According to r²SCAN+D4, BiLi2O4Tl (I-42m, #121) (remark: without LO-TO splitting) has a top zone-centre optical mode of 486 1/cm.
According to GAM, BeCdHgTe3 (Imm2, #44) (remark: without LO-TO splitting) has a top zone-centre optical mode of 399 1/cm.
According to MACE-MPA-0 (machine-learned potential), In2Rh3Sc2 (R-3m, #166) (remark: without LO-TO splitting) has a top zone-centre optical mode of 208 1/cm.
At the PBEsol level, BaMgOSr2 (P4/mmm, #123) (remark: without LO-TO splitting) shows a top zone-centre optical mode of 200 1/cm.
At the r²SCAN+D3(BJ) level, S4Se6Sn4Ti (P3m1, #156) (remark: without LO-TO splitting) shows a top zone-centre optical mode of 338 1/cm.
According to PET-OMAD-S+D3(BJ) (machine-learned potential), Bi4CaO8Sr (Cm, #8) (remark: without LO-TO splitting) has a top zone-centre optical mode of 652 1/cm.
According to r²SCAN, Ca3Cd2P4 (C2/m) (remark: without LO-TO splitting) has a top zone-centre optical mode of 402 1/cm.
At the PBEsol level, Al3Rh4Ti (P4/mmm, #123) (remark: without LO-TO splitting) shows a top zone-centre optical mode of 374 1/cm.